DFT results

amorphous InGaZnO<sub>4</sub> generated with a cooling rate of 3 K/ps, O atom (bonded to 2 In and 1 Ga; 3.55 Å from the defect) at interstitial H (charge -1; as a hydroxyl; nearest metals Ga at 2.4 Å, Zn at 2.5 Å, Zn at 2.9 Å, Zn at 2.9 Å and Ga at 3.1 Å)
functional: r²SCAN
remark: not checked against measurements; a learned potential made the glass; metals trap two of the electrons, and in HSE06 such forms are almost never as stable as charge +1; without the cell's charged background, about 0.2 eV higher per unit of positive charge; with the core hole its sign may differ
initial-state O 1s core-level binding energy shift relative to the O average in the defect-free film: -0.48 eV
initial-state O 1s core-level binding energy shift relative to the same atom in the defect-free structure: -0.03 eV